Calculations on V_O defect in the interface region of HfO2 on Ge(001) (1.2 Å into the amorphous HfO2 from interface 1, the upper (001) face of Ge against HfO2, at a site bonded to 1 Ge + 1 Hf) with HSE06 hybrid DFT (remark: one site in one model; the defect moves or rebonds away from this site) yield a net spin moment (charge state +2) of 0.00 μB and a shortest distance across the vacancy, Ge-Hf (charge state +2) of 3.55 Å.
With rev-vdW-DF2//r2SCAN+rVV10, we obtain for the ligand transfer F* + TiCl4 → Cl* + TiFCl3, which hands Cl to a top Sc atom (originally bonded to 6 F) on ScF3 (100) facet at its site of sixfold coordination (simulation cell with a 1.62 nm² cross-section parallel to the surface) (remark: r2SCAN+rVV10 missed its lab check on barriers; a higher saddle may lie on the way; a lower path may exist) an activation barrier (from the adsorbed state) of 0.63 eV, a transition-state energy (relative to the separated reactants) of -0.60 eV and a reverse barrier (from the adsorbed products) of 0.03 eV.
With DFT (PBEsol), we obtain for a freestanding 2.38-nm-thick (0001)-oriented thin film of cobalt metal (Co) (space group P6_3/mmc) (12-layer slab) (remark: this method missed its lab check on elements' work functions) a work function of 5.13 eV.
Calculations on the reaction (EtCp)* → cyclo[C(CH2CH2)CHCHCHCH]* + H* on Ir(100) with harmonic transition-state theory on r2SCAN+rVV10//rev-vdW-DF2 (remark: the same calculation in rev-vdW-DF2 missed its lab check on barriers) yield a log10 of the forward rate constant in s⁻¹ (200 °C) of 9.3, a log10 of the forward rate constant in s⁻¹ (300 °C) of 9.8, a log10 of the forward rate constant in s⁻¹ (400 °C) of 10.1 and a log10 of the backward rate constant in s⁻¹ (300 °C, per site at unit coverages) of 4.3.
Calculations on a surface Ta atom (bonded to H and 3 N, and to 2 C and S of the adsorbate; 0.1 Å above the adsorbate-free surface's top heavy atom) beside reacted EtSH (split into C2H5 (on Ta), S (on Ta) and H (on Ta)) on bare θ-TaN(0001), ending in Ta (adsorbed at an areal density of 1.12/nm²) with RPBE ΔSCF on r2SCAN+rVV10 geometries (remark: its lab check passed, but had no case like this; the surface is metastable, as it has a lower form; its calibration, in a metal, may not carry over; other products may be lower) yield a core-level Ta 4f7/2 binding energy (from the Fermi level, calibrated to one measured line) of 23.16 eV.
With r2SCAN+rVV10//rev-vdW-DF2, we obtain for the reaction Cu(P(CH3)3)(acac)* → Cu(P(CH3)3)* + acac* on Al-terminated θ-CuAl2(001) precovered with 10.9 Al per nm² (1.83 nm² cell, acac: acetylacetonate) (remark: this method puts whole depositions too far uphill; the surface itself rearranges; an adsorbed state may be short-lived; it may split as it lands; the layer rearranges into a higher form than its reference, and a lower one may exist) a reaction energy (each species adsorbed separately) of -1.69 eV.
With r2SCAN+rVV10, we obtain for AlN:Sr,Zr (4.17 and 4.17 cat%, respectively), layered hexagonal structure with the layers fixed flat (zero stress, one Al44Sr2Zr2N48 special quasirandom structure (SQS)) an effective coordination number of Al of 4.5, a mean bond length of Al of 1.952 Å, an effective coordination number of Sr of 5.0, a mean bond length of Sr of 2.306 Å, an effective coordination number of Zr of 4.8 and a mean bond length of Zr of 2.105 Å.
Calculations on a gain peak (mostly the antisymmetric C-H stretch of CH3 bonded to Al) in the infrared difference spectrum (after less before, reacting groups only, field normal to the surface, 20 cm-1 line width) of the step O-H* + AlMe3 → O-AlMe2* + CH4 on hydroxylated m-HfO2(-111) with 2.3 terminal and 2.3 bridging OH groups per nm² (cell covering 1.3 square nanometres) with r2SCAN+rVV10 (remark: not checked against measurements; the product may have lower forms) yield an infrared intensity gained (per cell, as that of one line of the same height) of 9.1 km/mol.
With r2SCAN on r2SCAN+rVV10 geometries, we obtain for a free-standing (101)-oriented anatase TiO2 film (I41/amd, 6 cation layers thick) (2×1 cell, bare, doped with 2 N for O and 1 O vacancy per 39 Å² cell, dopants in the middle layers) (remark: not checked against measurements) a solution energy (taking up NH3 and giving off H2O) of 2.634 eV per N and a magnitude of the change on doping in the vacuum-level step of 0.05 eV.
With LC-ωPBE-D3(BJ)/SMD//B3LYP-D4, we obtain for the formation of GaCl3(H2O) and Ga(OH)3(H2O) from HCl and Ga(OH)2(OGaCl2(H2O))(H2O) in aqueous solution (purely implicit solvation in pure water, undissociated molecules at 1 M) (remark: checked against only a few measurements) a Gibbs energy of reaction at 25 °C of -14.3 kJ/mol.
With ωB97M-V/SMD//B3LYP-D4, we obtain for the first transition state in the aqueous cleavage of the Si-Si bond of SiH2(OH)-SiH3 (a cluster model of silicon) by OH⁻ with N(CH3)4⁺ (3 further explicit waters, etchant at 1 mol/L, its parts already together, associative path; at this point: Si-O forms) a Si-Si Wiberg bond order (bond to the leaving group) of 0.95, an intrinsic atomic orbital charge on the central Si of 0.86 e, an intrinsic atomic orbital charge on the leaving Si of 0.33 e and a Si-O Wiberg bond order (forming bond) of 0.15.
Calculations on one excess Ca atom in Al2Ca (space group Fd-3m) (occupying an Al site after displacing its Al atom) with RPBE + dilute-defect thermodynamics (remark: not checked against measurements) yield an effective formation energy at low temperature (stoichiometric crystal) of 3.98 eV.
With r2SCAN with semicore states, we obtain for a Ga atom (bonded to 4 O at 1.80 to 1.94 Å) in amorphous Ga-Zn oxide (Ga:Zn = 1:1) (defect-free, quenched sample 6) (remark: such values missed their lab check; a learned potential made the glass) a quadrupole coupling C_Q of ⁷¹Ga of 29.3 MHz.
Calculations on Ir on Zr's site in monoclinic ZrO2 (space group P21/c) (charge +1, spin 1, about C1 symmetry, nucleus: Zr with 7 O at 2.04 to 2.39 Å, 3.37 Å from the atom with the most spin) with r2SCAN on HSE06 geometries (remark: the ground state is unsure) yield a net spin on the atom (in its Voronoi cell) of 0.004 electrons.
Calculations on O on N's site next to Si on B's site in h-BN (space group P63/mmc) (at the measured lattice, charge -2, atom: Si with 2 N at 1.79 to 1.86 Å and 2 B at 2.09 to 2.12 Å, part of the defect) with PBEsol ΔSCF on r2SCAN geometries (remark: such values missed their lab check; the frozen core may make Si's shifts 10 to 20% too large) yield a core-level Si 2p binding-energy shift (relative to Si on B's site at charge +1) of -4.35 eV.
With r2SCAN meta-GGA, we obtain for interstitial N near the interface of amorphous HfO2 on amorphous In3GaZn2O8 (0.6 Å into the amorphous In3GaZn2O8 from interface 2, bonded to 2 O at charge +3, bonded to 2 Hf + 1 In + 1 O at charge -1, Fermi level at the VBM of amorphous In3GaZn2O8, against N2 molecules) (remark: one site in one model; includes a wider rearrangement of the stack; not checked against measurements) a formation energy (charge 0) of 3.40 eV and a formation energy (charge -1) of 5.07 eV.
Calculations on the reaction 1/2 Cl2(g) → Cl(surface) on initially bare In0.5Ga0.5As(110), after adsorbing 2.7 Cl per nm² (1.46 nm² cell) with rev-vdW-DF2//r2SCAN+rVV10 (remark: r2SCAN+rVV10 missed its lab check on metals; a rebuilt layer, which a real surface needn't reach; the alloy is an ordered stand-in) yield a mean reaction energy (from zero up to this coverage) of -1.83 eV and a mean reaction energy (from 1.4 per nm² up to this coverage) of -1.92 eV.
Calculations on an In atom (bonded to 6 O at 2.04 to 2.63 Å) in amorphous In-Ga-Zn-O (In:Ga:Zn = 2:3:1) (pristine structure from quench run 4) with r2SCAN with semicore states (remark: such values missed their lab check, which had only other elements; a learned potential made the glass) yield a quadrupole coupling C_Q of ¹¹⁵In of -237 MHz.
With PBEsol on r2SCAN geometries, we obtain for Sb substituting for Ta in amorphous Ru50Ta50 (arithmetic mean over sites) (remark: not checked against measurements; a learned potential made the glass; only 2 sites gave a value) a substitution energy (against bulk Sb and bulk Ta) of 0.60 eV.
With LAK on r2SCAN geometries, we obtain for an O atom (bonded to 1 In, 1 Ga and 1 Zn; 3.56 Å from the defect) at an O vacancy with one H 2.1 Å away (charge -1; as H on metal; the missing O was bonded to 2 In, 1 Ga and 1 Zn; the metals nearest to the vacant site are In at 1.3 Å, In at 2.1 Å, Ga at 2.3 Å, Zn at 2.7 Å and Ga at 3.4 Å) in InGaZnO4 quenched into the amorphous state at 3 K ps⁻¹ (remark: such values missed their lab check; a learned potential made the glass; metals trap two of the electrons, and in HSE06 such forms are almost never as stable as charge +1) a quadrupole coupling C_Q of ¹⁷O of 4.76 MHz.
With DFT (PBEsol), we obtain for randomly placed Al vacancies in Zr4Al3 (space group P6/mmm) (6.2 per 100 lattice sites, or 14% of the Al sites) a shortest distance from Al to the nearest Al of 2.64 Å, a shortest distance from Al to the nearest Zr of 2.94 Å and a shortest distance from Zr to the nearest Zr of 2.52 Å.
Calculations on the aqueous cleavage of the Ge-Ge bond of Ge(OGeH3)2(GeH3)-GeH3 (a cluster model of germanium under its native oxide) by OH⁻ (3 further explicit waters, etchant at 1 mol/L, associative path) with LC-ωPBE-D3(BJ)/SMD//B3LYP-D4 (remark: this method missed its lab check; the change with temperature is unreliable; ωB97M-V's barriers for Ge and SiGe are far above those from measured etch rates) yield a log10 of the Eyring rate per bond in s⁻¹ (80 °C, 1 mol/L of etchant) of -1.0.
Calculations on bulk ZnO (P63mc) in which vanadium occupies 2.78% of the zinc positions (impurity density 1.2×10²¹ cm⁻³) (neutral dopants in a periodic supercell, undoped r2SCAN lattice parameters, without SOC) with HSE06 on r2SCAN geometries (remark: not checked against measurements) yield a computed band gap of the undoped host of 2.514 eV.
Calculations on an N dangling bond (backed by two Si and one Ga) with Se in place of the N near the interface of Si3N4 on the polar faces of Al0.25Ga0.75N (1.3 Å into the amorphous Si3N4 from interface 1, the metal face, (0001), of Al0.25Ga0.75N against Si3N4) with HSE06 hybrid DFT (remark: one site in one model) yield a net spin moment (charge state 0) of 0.00 μB, a length of the Se atom's shortest bond, to Si (charge state 0) of 2.202 Å and an intrinsic atomic orbital (IAO) charge of the Se atom (charge state 0) of -0.10 e.
With LC-ωPBE-D3(BJ)/SMD//B3LYP-D4, we obtain for Ge-O bond breaking by H2O2(aq), without O-O scission, in GeO2 modeled as a Ge(OGeH3)2(OH)-OGeH3 cluster (3 extra explicit H2O, [etchant] = 1 M, associative pathway) (remark: this method missed its lab check) a Gibbs energy barrier at 25 °C (largest rise from the reactants or any minimum reached first) of 72.7 kJ/mol and a log10 of the Eyring rate per bond in s⁻¹ (25 °C, 1 mol/L of etchant) of 0.1.
Calculations on Mn on In's site in zinc-blende InP (space group F-43m) (net spin 4 μB at charge 0 and 5 μB at charge -1) with HISS (remark: such values missed their lab check) yield a vertical emission energy if radiative (electron capture at charge 0) of 1.51 eV and a vertical photoionization energy (hole release from charge 0) of 0.22 eV.
Calculations on the non-polar Pbcn phase of Hf0.5Zr0.5O2 (Hf16Zr16O64 SQS supercell, one configuration, matched to the polar phase's (101) plane at +2% biaxial strain, own lowest-energy orientation) with r2SCAN meta-GGA (remark: not checked against measurements) yield an energy relative to the polar Pca21 film of 30.5 meV per formula unit.
With G0W0@ωB97X-D3(BJ)//ωB97X-D3(BJ), we obtain for gaseous B(OEt)3 (name: triethoxyborane (TEB)) a binding energy of occupied level 1 (counted from the highest, with levels of like energy grouped) of 10.6 eV, a binding energy of occupied level 2 (counted from the highest, with levels of like energy grouped) of 11.5 eV, a binding energy of occupied level 3 (counted from the highest, with levels of like energy grouped) of 11.9 eV, a binding energy of occupied level 4 (counted from the highest, with levels of like energy grouped) of 12.1 eV, a binding energy of occupied level 5 (counted from the highest, with levels of like energy grouped) of 13.3 eV and a binding energy of occupied level 6 (counted from the highest, with levels of like energy grouped) of 13.8 eV.
Calculations on an N dangling bond (backed by three Ga) with added F near the interface of Si3N4 on the polar faces of GaN (1.1 Å into the GaN from interface 2, the N face, (000-1), of GaN against Si3N4) with HSE06 hybrid DFT (remark: one site in one model; the site was built around H, so may be tight; a lower structure may be missing; the passivant doesn't stay bonded at the defect; the defect moves or rebonds away from this site; its depth differs with its charge; not checked against measurements) yield a binding energy (positive if bound) relative to interstitial F 4.9 Å into the GaN (Fermi level at mid-gap of GaN) of 2.81 eV and a binding energy (positive if bound) relative to interstitial F 4.9 Å into the GaN (Fermi level at the CBM of GaN) of 2.70 eV.
With transition-state theory with Eckart tunneling on ωB97M-V//ωB97X-D3(BJ), we obtain for the gas-phase abstraction Rh(EtCp)(chd) + OH → Rh(cyclo[C(CHCH3)CHCHCHCH])(chd) + H2O (chd: 1,3-cyclohexadiene) (remark: not checked against measurements; a lower saddle may exist; overstated, as the saddle lies below the reactants) a log10 of the reaction probability per collision (100 °C, high-pressure limit) of -3.2, a log10 of the reaction probability per collision (200 °C, high-pressure limit) of -3.3, a log10 of the reaction probability per collision (300 °C, high-pressure limit) of -3.4 and a log10 of the reaction probability per collision (400 °C, high-pressure limit) of -3.4.
With r2SCAN ΔSCF on r2SCAN+rVV10 geometries, we obtain for a surface Ti atom (bonded to 5 N, and to N of the adsorbate; level with the adsorbate-free surface's top heavy atom; one of 3 alike) beside the adsorbed product of the step W(NtBu)2(NMe2)2 → W(NtBu)2(NMe2)* + NMe2* on clean (100)-oriented TiN surface (adsorbed at an areal density of 0.86/nm²) (remark: its lab check passed, but had no case like this; the product may have lower forms) a core-level Ti 2p3/2 binding-energy shift (relative to the substrate's own line) of 0.24 eV, an initial-state part of the Ti 2p3/2 shift (relative to the substrate's own line) of 0.28 eV and a final-state (screening) part of the Ti 2p3/2 shift (relative to the substrate's own line) of -0.04 eV.
With r2SCAN+rVV10, we obtain for substitutional W on the Hf site near the interface of amorphous HfO2 on monolayer WS2 (2.2 Å deep in the a-HfO2 layer measured from interface 1, bonded to 7 O) (remark: one site in one model; not converged with the cell's size; its depth differs with its charge; the same calculation in HSE06 missed its lab check) a transition level above valence band of monolayer WS2 (+2/+1) of 1.57 eV.